First-principles data

Within r²SCAN, Ga3Al2InSb6 (Cm) (remark: doubtful: the cells may differ in a second way, such as a distortion that only some of them made, so their differences needn't come from the stated change) is found to have a mean atomic volume of 24.3 Å³ per atom.
A (100)-oriented surface of ordered Hf0.5Ti0.5O2 (I-4m2) (thickness t = 7.8 Å) was studied in PBE, where its conduction band minimum below the vacuum level equals 3.80 eV.